Simulation summary

## CuScO2 [#187], at 2.5 GPa
DFT (PBEsol) results
ΔV/V0: -1.645 %

## Al2NP [P3m1], at 6 GPa
DFT-LDA results
ΔV/V0: -4.447 %

## NbPI [P-6m2], at 1 GPa
rev-vdW-DF2 results
ΔV/V0: -11.32 %

## TaAl2 [P6222], at 8 GPa
DFT (PBEsol) results
ΔV/V0: -5.196 %

## Li2TaNbO6 [#146], at 3 GPa
DFT (PBEsol) results
ΔV/V0: -2.273 %

## LiAgSn2 [#164], at 1 GPa
DFT (PBE) results
ΔV/V0: -3.340 %

## PbLa2TiO6 [R-3], at 1.5 GPa
DFT (PBE) results
ΔV/V0: -1.602 %

## WMoS2Te2 [#187], at 2 GPa
PBE+D3(BJ) results
ΔV/V0: -3.356 %